Crystal, Case, Method, Remark, Enthalpy at 298 K relative to the separated reactants [kJ/mol]
"reaction intermediate of ZnCl₂ + Al(CH₃)₃ → Zn(CH₃)Cl + Al(CH₃)₂Cl (ligand exchange, gas phase)", "singlet, both breaking and forming bonds present", ωB97M-V//ωB97X-D3(BJ), not checked against measurements, -94.7
an intermediate of the gas-phase reaction Hf(CH3O)3Cp + cyclo[OSiH2OSiH2] → Hf(OSiH2OSiH2OCH3)(CH3O)2Cp, "singlet, with both the old and the new bonds; second reactant: a molecular model of a siloxane ring of two Si; surface modeled: silica", ωB97M-V//ωB97X-D3(BJ), not checked against measurements, -113.1
the product complex of the gas-phase ligand exchange AlCl3 + Al(CH3)3 → Al(CH3)Cl2 + Al(CH3)2Cl, singlet, r2SCAN-D4//ωB97X-D3(BJ), not checked against measurements, -166.5
reactant complex of the gas-phase reaction Ru(chd)(CO)2 + Si(OOH)(OSiH3)3 → RuH(OOSi(OSiH3)3)(chd)(CO)2, "singlet; second reactant: a molecular model of a hydroperoxide; surface modeled: silica; chd: 1,3-cyclohexadiene", r2SCAN-D4//ωB97X-D3(BJ), not checked against measurements, -121.2
an intermediate of the gas-phase ligand exchange WOCl4 + AlH(CH3)2 → WH(O)Cl3 + Al(CH3)2Cl, "singlet, with both the old and the new bonds", PW6B95-D3(BJ)//ωB97X-D3(BJ) (ωB97X-V for some structures), not checked against measurements, -103.9
"reaction intermediate of ScBr₃ + AlH(CH₃)₂ → ScHBr₂ + Al(CH₃)₂Br (ligand exchange, gas phase)", "singlet, both breaking and forming bonds present", ωB97M-V//ωB97X-D3(BJ), not checked against measurements, -151.8
reactant complex of the gas-phase abstraction Ni(acac)2 + H → Ni(CH3C(O)CHC(CH2)O)(acac) + H2, quartet; acac: acetylacetonate, r2SCAN-D4//ωB97X-D3(BJ), not checked against measurements; a ground state's spin is unsure, -3.5
the product complex of the gas-phase ligand exchange IrCl3 + Zn(C2H5)2 → Ir(C2H5)Cl2 + Zn(C2H5)Cl, triplet, ωB97M-V//ωB97X-D3(BJ), not checked against measurements; strong spin-orbit coupling is left out, -267.0
reactant complex of the gas-phase reaction Si(CH3)2(N(CH3)2)2 + cyclo[OSiH2OSiH2OSiH2] → Si(CH3)2(N(CH3)2)(OSiH2OSiH2OSiH2N(CH3)2), singlet; second reactant: a molecular model of a siloxane ring of three Si; surface modeled: silica, PBE0-D3(BJ)//ωB97X-D3(BJ), not checked against measurements, -19.4
product complex of the gas-phase protolysis Rh(acac)(cod) + N2H4 → Rh(NH2NH)(cod) + Hacac, "singlet; Hacac: acetylacetone (enol), acac: acetylacetonate, cod: 1,5-cyclooctadiene", PBE0-D3(BJ)//ωB97X-D3(BJ), not checked against measurements, 55.8
gas-phase SiH₂Cl₂ + AlH₃ ligand-exchange product complex before dissociation into SiH₃Cl and AlH₂Cl, singlet state, PW6B95-D3(BJ)//ωB97X-D3(BJ), not checked against measurements, -108.4
the reactant complex of the gas-phase reaction MoH2Cp2 + cyclo[OSiH2OSiH2OSiH2OSiH2] → MoH(OSiH2OSiH2OSiH2OSiH3)Cp2, singlet; second reactant: a molecular model of a siloxane ring of four Si; surface modeled: silica, PBE0-D3(BJ)//ωB97X-D3(BJ), not checked against measurements, -32.5
intermediate complex in the gas-phase addition reaction of RuOF₄ with BH₃ giving RuH(BH₂O)F₄, "singlet, both breaking and forming bonds present", r2SCAN-D4//ωB97X-D3(BJ), not checked against measurements; spin-contaminated, -62.5
reactant complex of the gas-phase ligand exchange Al(CH3CH(CH3)O)(CH3)2 + BH3 → AlH(CH3CH(CH3)O)(CH3) + BH2CH3, singlet state, r2SCAN-D4//ωB97X-D3(BJ), not checked against measurements, -162.0
reactant adduct of the vapor-phase abstraction step AlH(CH₃)₂ + H → AlH(CH₂)(CH₃) + H₂, doublet state, r2SCAN-D4//ωB97X-D3(BJ), not checked against measurements, -61.7
CH₃OH···Si(OSiH₃)₃(SCH₂CH₃) product complex formed from CH₃CH₂SH and Si(OCH₃)(OSiH₃)₃ in the gas phase, singlet; second reactant: a molecular model of a methoxy group; surface modeled: silica, ωB97M-V//ωB97X-D3(BJ), not checked against measurements, 27.3
product complex of the gas-phase protolysis Ir(C2H4)2Cp + CH3OH → Ir(C2H4)2(CH3O) + CpH, singlet state, ωB97M-V//ωB97X-D3(BJ), not checked against measurements, 95.5
product-side complex along the gas-phase abstraction path from WOCl₄ + SiH₃ to WOCl₃ + SiH₃Cl, doublet state, PW6B95-D3(BJ)//ωB97X-D3(BJ), not checked against measurements; strong spin-orbit coupling is left out, -204.8
the reactant complex of the gas-phase reaction HfI4 + B(OH)(OSiH3)2 → Hf(OB(OSiH3)2)I3 + HI, singlet; second reactant: a molecular model of boron's hydroxyl; surface modeled: silica, ωB97M-V//ωB97X-D3(BJ), not checked against measurements, -62.5
product complex of the gas-phase protolysis CoCp(CO)2 + HI → CoI(CO)2 + CpH, singlet state, r2SCAN-D4//ωB97X-D3(BJ), not checked against measurements, -27.4
product complex of the gas-phase silylation Rh(acac)3 + SiH4 → Rh(SiH3)(acac)2 + Hacac, "singlet; Hacac: acetylacetone (enol), acac: acetylacetonate", PW6B95-D3(BJ)//ωB97X-D3(BJ), not checked against measurements, -38.5
"reaction intermediate of MoCl₄ + AlI₃ → MoCl₃I + AlClI₂ (ligand exchange, gas phase)", "2S + 1 = 3, old and new bonds coexisting", PW6B95-D3(BJ)//ωB97X-D3(BJ), not checked against measurements, -89.4
product complex of the gas-phase protolysis MoH2Cp2 + N2H4 → MoH(NH2NH)Cp2 + H2, singlet state, r2SCAN-D4//ωB97X-D3(BJ), not checked against measurements, 149.5
product complex of the gas-phase abstraction MoH2Cp2 + H → MoHCp2 + H2, doublet state, r2SCAN-D4//ωB97X-D3(BJ), not checked against measurements, -148.5